Calculated properties

Task: estimate the r2SCAN+rVV10 result for the (110) surface of Al5As3Se3 in Pmm2.
Answer: γ_surf 0.97 J/m^2

Q: What does r2SCAN give for LaCu4Si3 in P4/mmm?
A: The theoretical density is 6.28 g/cm3, the E_hull (compound itself excluded from the hull) is 69 meV/atom, the cohesive energy per atom is 4.55 eV per atom and the electronic DOS g(E_F) is 0.35 per eV per atom.

Task: estimate the r2SCAN result for LiZrGa intermetallic in P4/nmm.
Answer: relative energy of the MgAgAs-type (half-Heusler) polymorph 289 meV/atom

Q: What does r2SCAN+rVV10 give for the (011) surface of silver telluride AgTe5 in Cmcm?
A: The work function Φ is 4.93 eV.